Computed values

Q: What does r²SCAN+U give for Ge3Ni2O8 in C2/m?
A: The total magnetic moment per atom is 0.0 μB/atom.

Q: What does r2SCAN give for TlSe-type InS2Tl?
A: The total magnetic moment per atom is 0.0 μB/atom.

Task: estimate the HSE06+D3 result for beta-TeO2 in Pbca.
Answer: total magnetic moment per atom 0.0 μB/atom

Q: What does r²SCAN+U give for NiB2O4 in C2/c?
A: The total magnetic moment per atom is 0.0 μB/atom.